First-principles data

With MACE-MPA-0 (machine-learned potential), we obtain for monoclinic Ga2ZnSr2 (C2/m, no. 12) a formation energy of -0.39 eV/atom. With HSE, we obtain for Cd2SnSiP4 (Ama2) a calculated band gap of 0.24 eV. Calculations on strontium incorporated on the calcium sublattice (Sr(Ca)) in tetragonal MnCrCaP2 (I-4m2, no. 119) (1/5 substitution) with GGA-PBEsol yield a lattice constant a of 3.836 Å, a lattice constant c of 10.26 Å, a mean distance from the doped site to its 16 nearest neighbours of 3.124 Å and a change in volume per atom of 2.440 %. Calculations on chromium incorporated on the molybdenum sublattice (Cr(Mo)) (site 1 of 3) in trigonal SnMo3S7Te (P3m1, no. 156) (1/9 substitution) with rVV10 yield a substitution energy of 1.01 eV.